PBE0@PBE run on Sn2PtS3Se3, sheet finished: calculated smallest direct gap = 2.566 eV
PBE+U run on Hf2ZrGeO8 (space group Pmm2) finished: calculated smallest direct gap = 1.037 eV
GW (G0W0 from PBE) run on 1T-HfS2 (space group P-3m1), under biaxial strain of +3% in the (0001) plane, other dimensions fixed finished: calculated smallest direct gap = 2.934 eV
HSE06 run on Cd3S2Te (space group P3m1) finished: calculated smallest direct gap = 0.692 eV